[r²SCAN + spin-orbit coupling] Ag2Al2TeSe3 (space group C2), electrons: Seebeck coefficient S at T = 600 K and doping concentration 1e+18 cm⁻³ = -354 μV/K, Seebeck coefficient S at T = 600 K and doping concentration 1e+19 cm⁻³ = -171 μV/K, Seebeck coefficient S at T = 600 K and doping concentration 1e+20 cm⁻³ = -54 μV/K
[r²SCAN + spin-orbit coupling] 21R-SiC (space group R3m, No. 160), hole carriers: Seebeck coefficient S at T = 600 K and doping concentration 1e+19 cm⁻³ = 490 μV/K, Seebeck coefficient S at T = 600 K and doping concentration 1e+20 cm⁻³ = 294 μV/K, Seebeck coefficient S at T = 600 K and doping concentration 1e+21 cm⁻³ = 121 μV/K
[HSE06 + spin-orbit coupling] ferroelectric orthorhombic ZrO2, hole carriers: Seebeck coefficient S at T = 600 K and doping concentration 1e+18 cm⁻³ = 747 μV/K, Seebeck coefficient S at T = 600 K and doping concentration 1e+19 cm⁻³ = 549 μV/K, Seebeck coefficient S at T = 600 K and doping concentration 1e+20 cm⁻³ = 355 μV/K, Seebeck coefficient S at T = 600 K and doping concentration 1e+21 cm⁻³ = 186 μV/K
[HSE06 + spin-orbit coupling] Sr5(AsO4)3F (space group P6_3/m, No. 176), hole carriers (remark: The holes are so heavy that they may hop rather than move in bands, which the calculation assumes): Seebeck coefficient S at T = 600 K and doping concentration 1e+18 cm⁻³ = 814 μV/K, Seebeck coefficient S at T = 600 K and doping concentration 1e+19 cm⁻³ = 616 μV/K, Seebeck coefficient S at T = 600 K and doping concentration 1e+20 cm⁻³ = 418 μV/K, Seebeck coefficient S at T = 600 K and doping concentration 1e+21 cm⁻³ = 222 μV/K